DFT results

With DFT (PBEsol), we obtain for hexagonal Sc₆PtAl₂ (space group P6̄2m) a mean density of states in a window of roughly ±0.2 eV centred on E_F of 1.467 states/eV per atom.
With HISS, we obtain for tetragonal Pu₂Rh₂In (space group P4/mbm) a mean density of states in a window of roughly ±0.2 eV centred on E_F of 0.359 states/eV per atom, an electron spin polarization in an energy window around E_F of -0.32 % and a maximum local spin moment of 4.724 μB.
Calculations on cubic Mn₄N (space group Pm3̄m) (+3% equibiaxial strain in (110), other strain components zero) with DFT (PBEsol) (remark: doubtful: the run may have ended in a false, metastable or unconverged electronic or spin state) yield a mean density of states in a window of roughly ±0.2 eV centred on E_F of 1.045 states/eV per atom, an electron spin polarization in an energy window around E_F of 54.87 %, a maximum local spin moment of 3.309 μB, a magneto-crystalline anisotropy energy per atom (positive values indicate an easy axis) of 0.012 meV/atom, a MAE density (easy axis if positive) of 0.184 MJ/m³ and an orbital magnetic moment of the most magnetic element of 0.027 μB. In the lab, Mn4N (Pm-3m) shows a magnetic anisotropy constant of 0.1 MJ/m³ (298 K, uniaxial perpendicular Ku, film on SrTiO3(001), shape anisotropy corrected, magnetic torque). In the lab, unstrained Mn4N (Pm-3m) shows an ordered moment of 4 μB (for Mn, corner site, approximate).
With vdW-DF-C09, we obtain for monoclinic PtTaNbTe₆ (space group Cm) (biaxial ε_∥ = +1.5%, (001) plane) a mean density of states in a window of roughly ±0.2 eV centred on E_F of 0.275 states/eV per atom.
Calculations on cubic Pt₇Pd (space group Fm3̄m) (at 3 GPa) with optB86b-vdW yield a mean density of states in a window of roughly ±0.2 eV centred on E_F of 1.872 states/eV per atom.
Calculations on monoclinic YAgCd (space group C2/m) with DFT (r2SCAN) (remark: doubtful: it relaxed to a cell whose proportions differ from the given one's by over 8%) yield a mean density of states in a window of roughly ±0.2 eV centred on E_F of 0.583 states/eV per atom, a G_H of 16.54 GPa, an isotropic Young's modulus in the Voigt–Reuss–Hill (VRH) scheme of 45.90 GPa, a Poisson's ratio (Voigt–Reuss–Hill average) of 0.388, a v_L (polycrystal) of 3.483 km s⁻¹ and a v_t (polycrystal) of 1.492 km s⁻¹.
With DFT (PBEsol), we obtain for orthorhombic TaW₅Nb (space group Fmm2) a mean density of states in a window of roughly ±0.2 eV centred on E_F of 0.421 states/eV per atom, a G_H of 125.4 GPa, an isotropic Young's modulus in the Voigt–Reuss–Hill (VRH) scheme of 327.9 GPa, a Poisson's ratio (Voigt–Reuss–Hill average) of 0.307, a v_L (polycrystal) of 5.071 km s⁻¹ and a v_t (polycrystal) of 2.674 km s⁻¹.
Calculations on rhombohedral Nb₂Fe₃Ni (space group R3̄m) (magnetic moments in a 120° arrangement) with WC yield a mean density of states in a window of roughly ±0.2 eV centred on E_F of 1.434 states/eV per atom, a maximum local spin moment of 0.868 μB and a total energy with respect to the ferromagnetically initialised state of 86.64 meV per Fe atom.
Calculations on cubic K₂ZrTaO₆ (space group Fm3̄m) with DFT (PBEsol) yield a mean density of states in a window of roughly ±0.2 eV centred on E_F of 0.515 states/eV per atom, a G_H of 93.98 GPa, an isotropic Young's modulus in the Voigt–Reuss–Hill (VRH) scheme of 237.3 GPa, an elastic stiffness c11 of 368.1 GPa, an elastic stiffness c12 of 66.02 GPa and an elastic stiffness c44 of 67.74 GPa.
With DFT (PBEsol), we obtain for tetragonal BaCaSb (space group P4/nmm) a mean density of states in a window of roughly ±0.2 eV centred on E_F of 1.613 states/eV per atom.
With DFT-LDA, we obtain for cubic Cs₂RuI₆ (space group Fm3̄m) a mean density of states in a window of roughly ±0.2 eV centred on E_F of 0.944 states/eV per atom, an electron spin polarization in an energy window around E_F of -75.86 % and a maximum local spin moment of 1.312 μB.
With r²SCAN+SOC, we obtain for tetragonal Sr₂Pt₃LiBi₄ (space group P4̄m2) a mean density of states in a window of roughly ±0.2 eV centred on E_F of 0.374 states/eV per atom.
With DFT (r2SCAN), we obtain for rhombohedral Mn₂Fe₃Co₃ (space group R3̄m) a mean density of states in a window of roughly ±0.2 eV centred on E_F of 0.613 states/eV per atom, an electron spin polarization in an energy window around E_F of -46.95 % and a maximum local spin moment of 3.395 μB.
Calculations on tetragonal LuFe₂CoC (space group P4/mmm) with rVV10 yield a mean density of states in a window of roughly ±0.2 eV centred on E_F of 0.903 states/eV per atom and an electron spin polarization in an energy window around E_F of -64.30 %.
With OFR2, we obtain for tetragonal Fe₆AlSn (space group P4/mmm) a mean density of states in a window of roughly ±0.2 eV centred on E_F of 0.845 states/eV per atom, an electron spin polarization in an energy window around E_F of -41.37 % and a maximum local spin moment of 2.578 μB.
Calculations on monoclinic Co₂NiCu₂ (space group C2/m) (-2% [010] uniaxial strain) with DFT (PBEsol) yield a mean density of states in a window of roughly ±0.2 eV centred on E_F of 1.021 states/eV per atom, an electron spin polarization in an energy window around E_F of -67.25 %, a maximum local spin moment of 1.545 μB, an energy relative to the unstrained structure of 3.683 meV/atom and a uniaxial stress (tension positive) of -5.818 GPa.